Computed values

1. amorphous In-Zn oxide (In:Zn = 1:5), O atom (bonded to 1 In and 3 Zn; 2.84 Å from the defect) at interstitial H (charge +1; as a hydroxyl; nearest metals Zn at 2.3 Å, Zn at 2.4 Å, Zn at 2.4 Å, Zn at 2.5 Å and Zn at 2.9 Å): DFT-r2SCAN (remark: not checked against measurements; a learned potential made the glass; includes a lasting rearrangement of the glass; without the cell's charged background, about 0.2 eV higher per unit of positive charge; with the core hole its sign may differ) initial-state O 1s binding-energy shift (relative to its element's mean in the defect-free film) 0.12 eV, initial-state O 1s binding-energy shift (relative to the same atom without the defect) -0.52 eV
2. amorphous phase of In-Ga-Zn-O with 2:1:2 cation stoichiometry, O atom (of a hydroxyl; neighbours In at 2.10 Å (which has 6 O), Zn at 2.15 Å (5 O), In at 2.38 Å (5 O); H at 1.003 Å; 1.0 Å from the defect) at an O vacancy holding two H (charge +2; as one H on metal and a hydroxyl; the missing O was bonded to 2 In and 2 Zn; nearest metals In at 2.2 Å, In at 2.6 Å, Zn at 2.7 Å, Zn at 3.0 Å and In at 3.8 Å): DFT-r2SCAN (remark: not checked against measurements; a learned potential made the glass; the structure isn't a minimum in HSE06; without the cell's charged background, about 0.2 eV higher per unit of positive charge; with the core hole its sign may differ) initial-state O 1s binding-energy shift (relative to its element's mean in the defect-free film) 0.50 eV, initial-state O 1s binding-energy shift (relative to the same atom without the defect) 0.92 eV
3. amorphous-phase InGaZnO₄, O atom (bonded to 1 In, 1 Ga and 2 Zn; 3.78 Å from the defect) at interstitial H (charge +1; as a hydroxyl; nearest metals Ga at 2.3 Å, In at 2.6 Å, Ga at 2.6 Å, Zn at 2.7 Å and Ga at 2.9 Å): DFT-r2SCAN (remark: not checked against measurements; a learned potential made the glass; without the cell's charged background, about 0.2 eV higher per unit of positive charge; with the core hole its sign may differ) initial-state O 1s binding-energy shift (relative to its element's mean in the defect-free film) 0.33 eV, initial-state O 1s binding-energy shift (relative to the same atom without the defect) 0.21 eV
4. amorphous phase of In-Ga-Zn-O with 1:3:2 cation stoichiometry, O atom (bonded to 1 In, 1 Ga and 1 Zn; 3.00 Å from the defect) at an O vacancy (charge +2; the missing O was bonded to 1 In, 1 Ga and 1 Zn; nearest metals In at 2.4 Å, Zn at 2.4 Å, Ga at 3.2 Å, Ga at 3.3 Å and In at 3.4 Å): DFT-r2SCAN (remark: not checked against measurements; a learned potential made the glass; includes a lasting rearrangement of the glass; without the cell's charged background, about 0.2 eV higher per unit of positive charge; with the core hole its sign may differ) initial-state O 1s binding-energy shift (relative to its element's mean in the defect-free film) 0.18 eV, initial-state O 1s binding-energy shift (relative to the same atom without the defect) 0.68 eV
5. amorphous-phase In₂O₃, O atom (bonded to 3 In; 3.00 Å from the defect) at an O vacancy (charge 0; the missing O was bonded to 4 In; nearest metals In at 2.0 Å, In at 2.0 Å, In at 2.4 Å, In at 2.7 Å and In at 4.0 Å): DFT-r2SCAN (remark: not checked against measurements; a learned potential made the glass; it may ionize in a larger cell; with the core hole its sign may differ) initial-state O 1s binding-energy shift (relative to its element's mean in the defect-free film) -0.08 eV, initial-state O 1s binding-energy shift (relative to the same atom without the defect) 0.10 eV
6. amorphous phase of In-Ga-Zn-O with 1:3:6 cation stoichiometry, O atom (bonded to 2 Ga and 1 Zn; to 2 Ga and 2 Zn without the defect; 2.53 Å from the defect) at an O vacancy holding two H (charge 0; as two H on metals; the missing O was bonded to 1 In, 1 Ga and 2 Zn; nearest metals Ga at 1.8 Å, Zn at 1.8 Å, Zn at 2.5 Å, In at 2.9 Å and Zn at 3.5 Å): DFT-r2SCAN (remark: not checked against measurements; a learned potential made the glass; includes a lasting rearrangement of the glass; with the core hole its sign may differ) initial-state O 1s binding-energy shift (relative to its element's mean in the defect-free film) 0.03 eV, initial-state O 1s binding-energy shift (relative to the same atom without the defect) -0.50 eV
7. amorphous In-Ga-Zn oxide (In:Ga:Zn = 2:1:1), O atom (neighbours In at 2.09 Å (which has 5 O), In at 2.12 Å (4 O), In at 2.18 Å (6 O), In at 2.53 Å (6 O); 2.87 Å from the defect) at interstitial H (charge -1; as H on metal; nearest metals In at 1.7 Å, Zn at 2.3 Å, Ga at 3.0 Å, In at 3.4 Å and In at 3.4 Å): DFT-r2SCAN (remark: not checked against measurements; a learned potential made the glass; usually not the lowest form at this charge; without the cell's charged background, about 0.2 eV higher per unit of positive charge; with the core hole its sign may differ) initial-state O 1s binding-energy shift (relative to its element's mean in the defect-free film) -0.67 eV, initial-state O 1s binding-energy shift (relative to the same atom without the defect) -0.60 eV
8. amorphous In-Ga-O with In:Ga = 2:1, O atom (neighbours Ga at 1.98 Å (which has 6 O), In at 2.10 Å (6 O), In at 2.14 Å (6 O)), defect-free, quenched sample 2: DFT-r2SCAN (remark: not checked against measurements; a learned potential made the glass) initial-state O 1s binding-energy shift (relative to its element's mean in the defect-free film) -0.51 eV
9. amorphous In-Ga-Zn oxide (In:Ga:Zn = 10:1:1), O atom (bonded to 2 In and 1 Ga; 2.83 Å from the defect) at an O vacancy holding one H (charge +1; as H on metal; the missing O was bonded to 2 In and 1 Ga; nearest metals Ga at 2.0 Å, In at 2.4 Å, In at 2.7 Å, In at 3.1 Å and In at 3.3 Å): DFT-r2SCAN (remark: not checked against measurements; a learned potential made the glass; without the cell's charged background, about 0.2 eV higher per unit of positive charge; with the core hole its sign may differ) initial-state O 1s binding-energy shift (relative to its element's mean in the defect-free film) -0.08 eV, initial-state O 1s binding-energy shift (relative to the same atom without the defect) 0.03 eV
10. amorphous In-Ga-Zn oxide (In:Ga:Zn = 5:1:3), O atom (bonded to 3 In and 1 Zn; 2.64 Å from the defect) at an O vacancy holding two H (charge +2; as one H on metal and a hydroxyl; the missing O was bonded to 3 In and 1 Ga; nearest metals Ga at 1.8 Å, In at 2.3 Å, In at 2.3 Å, In at 2.3 Å and In at 3.5 Å): DFT-r2SCAN (remark: not checked against measurements; a learned potential made the glass; without the cell's charged background, about 0.2 eV higher per unit of positive charge; with the core hole its sign may differ) initial-state O 1s binding-energy shift (relative to its element's mean in the defect-free film) 0.25 eV, initial-state O 1s binding-energy shift (relative to the same atom without the defect) 0.32 eV
11. amorphous phase of In-Ga-Zn-O with 5:1:6 cation stoichiometry, O atom (bonded to 3 In and 1 Zn; to 3 In without the defect; 2.60 Å from the defect) at interstitial H (charge -1; as H on metal; nearest metals In at 1.9 Å, In at 2.0 Å, In at 2.2 Å, Zn at 2.9 Å and In at 3.5 Å): DFT-r2SCAN (remark: not checked against measurements; a learned potential made the glass; usually not the lowest form at this charge; includes a lasting rearrangement of the glass; without the cell's charged background, about 0.2 eV higher per unit of positive charge; with the core hole its sign may differ) initial-state O 1s binding-energy shift (relative to its element's mean in the defect-free film) -0.54 eV, initial-state O 1s binding-energy shift (relative to the same atom without the defect) -0.20 eV
12. amorphous phase of In-Ga-Zn-O with 1:4:1 cation stoichiometry, O atom (bonded to 1 In and 2 Ga; 3.10 Å from the defect) at an O vacancy (charge 0; the missing O was bonded to 3 Ga; nearest metals Ga at 1.6 Å, Ga at 1.7 Å, Ga at 2.4 Å, Ga at 2.8 Å and Ga at 3.2 Å): DFT-r2SCAN (remark: not checked against measurements; a learned potential made the glass; with the core hole its sign may differ) initial-state O 1s binding-energy shift (relative to its element's mean in the defect-free film) 0.14 eV, initial-state O 1s binding-energy shift (relative to the same atom without the defect) -0.16 eV
13. amorphous phase of In-Ga-Zn-O with 2:2:1 cation stoichiometry, O atom (bonded to 1 In, 1 Ga and 2 Zn; 3.15 Å from the defect) at interstitial H (charge +1; as a hydroxyl; nearest metals Ga at 2.3 Å, Zn at 2.5 Å, Zn at 2.9 Å, In at 3.0 Å and In at 3.1 Å): DFT-r2SCAN (remark: not checked against measurements; a learned potential made the glass; without the cell's charged background, about 0.2 eV higher per unit of positive charge; with the core hole its sign may differ) initial-state O 1s binding-energy shift (relative to its element's mean in the defect-free film) 0.23 eV, initial-state O 1s binding-energy shift (relative to the same atom without the defect) -0.20 eV
14. amorphous phase of In-Ga-Zn-O with 4:1:1 cation stoichiometry, O atom (bonded to 3 In and 1 Zn; 2.62 Å from the defect) at an O vacancy holding one H (charge +1; as H on metal; the missing O was bonded to 3 In and 1 Ga; nearest metals In at 2.1 Å, Ga at 2.2 Å, In at 2.3 Å, In at 2.7 Å and Zn at 3.0 Å): DFT-r2SCAN (remark: not checked against measurements; a learned potential made the glass; without the cell's charged background, about 0.2 eV higher per unit of positive charge; with the core hole its sign may differ) initial-state O 1s binding-energy shift (relative to its element's mean in the defect-free film) 0.77 eV, initial-state O 1s binding-energy shift (relative to the same atom without the defect) 0.21 eV
15. amorphous In-Ga-O with In:Ga = 1:2, O atom (bonded to 2 In and 2 Ga; 3.77 Å from the defect) at interstitial H (charge +1; as a hydroxyl; nearest metals Ga at 2.4 Å, Ga at 2.4 Å, Ga at 2.7 Å, Ga at 2.8 Å and Ga at 3.0 Å): DFT-r2SCAN (remark: not checked against measurements; a learned potential made the glass; includes a lasting rearrangement of the glass; without the cell's charged background, about 0.2 eV higher per unit of positive charge; with the core hole its sign may differ) initial-state O 1s binding-energy shift (relative to its element's mean in the defect-free film) -0.29 eV, initial-state O 1s binding-energy shift (relative to the same atom without the defect) -0.43 eV
16. amorphous In-Zn-O with In:Zn = 1:3, O atom (bonded to 1 In and 4 Zn; 2.99 Å from the defect) at an O vacancy (charge 0; the missing O was bonded to 1 In and 3 Zn; nearest metals Zn at 1.7 Å, Zn at 1.9 Å, In at 2.2 Å, Zn at 2.4 Å and Zn at 3.1 Å): DFT-r2SCAN (remark: not checked against measurements; a learned potential made the glass; it may ionize in a larger cell; with the core hole its sign may differ) initial-state O 1s binding-energy shift (relative to its element's mean in the defect-free film) 0.57 eV, initial-state O 1s binding-energy shift (relative to the same atom without the defect) 0.24 eV
17. amorphous In-Ga-Zn oxide (In:Ga:Zn = 1:1:2), O atom (bonded to 2 In and 2 Zn; 3.44 Å from the defect) at interstitial H (charge -1; as H on metal; nearest metals Zn at 1.6 Å, Zn at 1.9 Å, Zn at 2.6 Å, Ga at 2.8 Å and Zn at 3.2 Å): DFT-r2SCAN (remark: not checked against measurements; a learned potential made the glass; usually not the lowest form at this charge; without the cell's charged background, about 0.2 eV higher per unit of positive charge; with the core hole its sign may differ) initial-state O 1s binding-energy shift (relative to its element's mean in the defect-free film) 0.35 eV, initial-state O 1s binding-energy shift (relative to the same atom without the defect) 0.24 eV
18. amorphous In-Zn oxide (In:Zn = 5:1), O atom (bonded to 4 In; 3.51 Å from the defect) at an O vacancy (charge +2; the missing O was bonded to 4 In; nearest metals In at 2.1 Å, In at 2.2 Å, In at 2.4 Å, In at 2.8 Å and In at 3.6 Å): DFT-r2SCAN (remark: not checked against measurements; a learned potential made the glass; without the cell's charged background, about 0.2 eV higher per unit of positive charge; with the core hole its sign may differ) initial-state O 1s binding-energy shift (relative to its element's mean in the defect-free film) -0.10 eV, initial-state O 1s binding-energy shift (relative to the same atom without the defect) 0.03 eV
19. amorphous phase of In-Ga-Zn-O with 3:2:1 cation stoichiometry, O atom (bonded to 1 In, 1 Ga and 1 Zn; 3.79 Å from the defect) at an O vacancy (charge +2; the missing O was bonded to 2 In and 1 Zn; nearest metals In at 2.3 Å, In at 2.6 Å, Zn at 2.8 Å, Ga at 2.9 Å and Ga at 3.4 Å): DFT-r2SCAN (remark: not checked against measurements; a learned potential made the glass; without the cell's charged background, about 0.2 eV higher per unit of positive charge; with the core hole its sign may differ) initial-state O 1s binding-energy shift (relative to its element's mean in the defect-free film) -0.93 eV, initial-state O 1s binding-energy shift (relative to the same atom without the defect) -0.05 eV
20. amorphous Ga2O3, O atom (bonded to 3 Ga; 2.65 Å from the defect) at an O vacancy (charge 0; the missing O was bonded to 3 Ga; nearest metals Ga at 1.5 Å, Ga at 1.6 Å, Ga at 2.5 Å, Ga at 3.3 Å and Ga at 3.3 Å): DFT-r2SCAN (remark: not checked against measurements; a learned potential made the glass; with the core hole its sign may differ) initial-state O 1s binding-energy shift (relative to its element's mean in the defect-free film) -0.76 eV, initial-state O 1s binding-energy shift (relative to the same atom without the defect) -0.16 eV
21. amorphous Ga-Zn oxide (Ga:Zn = 5:1), O atom (bonded to 2 Ga and 1 Zn; 2.84 Å from the defect) at an O vacancy (charge 0; the missing O was bonded to 3 Ga; nearest metals Ga at 1.6 Å, Ga at 1.6 Å, Ga at 2.3 Å, Ga at 3.3 Å and Ga at 3.7 Å): DFT-r2SCAN (remark: not checked against measurements; a learned potential made the glass; with the core hole its sign may differ) initial-state O 1s binding-energy shift (relative to its element's mean in the defect-free film) -0.29 eV, initial-state O 1s binding-energy shift (relative to the same atom without the defect) 0.11 eV
22. amorphous In-Ga-Zn oxide (In:Ga:Zn = 3:1:1), O atom (neighbours Ga at 1.84 Å (which has 5 O), Zn at 1.97 Å (5 O), In at 2.17 Å (6 O), In at 2.20 Å (4 O); 3.68 Å from the defect) at an O vacancy holding one H (charge -1; as H on metal; the missing O was bonded to 3 In; nearest metals In at 1.8 Å, In at 1.9 Å, In at 2.1 Å, Ga at 3.5 Å and In at 3.7 Å): DFT-r2SCAN (remark: not checked against measurements; a learned potential made the glass; it may ionize in a larger cell; metals trap two of the electrons, and in HSE06 such forms are almost never as stable as charge +1; without the cell's charged background, about 0.2 eV higher per unit of positive charge; with the core hole its sign may differ) initial-state O 1s binding-energy shift (relative to its element's mean in the defect-free film) -0.09 eV, initial-state O 1s binding-energy shift (relative to the same atom without the defect) -0.53 eV
23. amorphous In-Ga-O with In:Ga = 1:1, O atom (bonded to 1 In and 3 Ga; 3.17 Å from the defect) at an O vacancy (charge 0; the missing O was bonded to 3 In and 1 Ga; nearest metals Ga at 1.7 Å, In at 2.0 Å, In at 2.5 Å, In at 2.7 Å and In at 3.2 Å): DFT-r2SCAN (remark: not checked against measurements; a learned potential made the glass; it may ionize in a larger cell; with the core hole its sign may differ) initial-state O 1s binding-energy shift (relative to its element's mean in the defect-free film) 0.14 eV, initial-state O 1s binding-energy shift (relative to the same atom without the defect) -0.07 eV
24. amorphous phase of In-Ga-Zn-O with 4:2:3 cation stoichiometry, O atom (bonded to 1 In, 2 Ga and 1 Zn; 2.95 Å from the defect) at interstitial H (charge -1; as a hydroxyl; nearest metals Ga at 2.4 Å, Zn at 2.6 Å, Zn at 2.8 Å, In at 2.9 Å and Ga at 3.0 Å): DFT-r2SCAN (remark: not checked against measurements; a learned potential made the glass; metals trap two of the electrons, and in HSE06 such forms are almost never as stable as charge +1; without the cell's charged background, about 0.2 eV higher per unit of positive charge; with the core hole its sign may differ) initial-state O 1s binding-energy shift (relative to its element's mean in the defect-free film) 0.64 eV, initial-state O 1s binding-energy shift (relative to the same atom without the defect) 0.21 eV